Calculated properties

L12 Pt3Al, -0.8% biaxial strain in the (110) plane by SevenNet-0 (machine-learned potential) => volume 15 Å³/atom
S1 Se3 Si1 Sn2 (Cm), Cm order with 33% unlike pairs by MACE-MPA-0 (machine-learned potential) => volume 31 Å³/atom